r²SCAN+rVV10 predicts that C16H26Cl4N2O8Pt (P-1, triclinic) has an elastic constant (C44) of 6.5 GPa, an elastic constant (C55) of 8.5 GPa, an elastic constant (C66) of 9.7 GPa, an elastic constant (C14) of 2.4 GPa, an elastic constant (C15) of -2.0 GPa and an elastic constant (C16) of 5.1 GPa.